BrCsI2K2 in Immm, #71 | PET-OMat-S (machine-learned potential) | shear modulus (Hill average): 5.40 GPa | Young's modulus (Hill average): 13.76 GPa | Poisson's ratio (Hill average): 0.275 | longitudinal speed of sound in a polycrystal: 2.348 km/s | transverse speed of sound in a polycrystal: 1.308 km/s | elastic Debye temperature: 119.5 K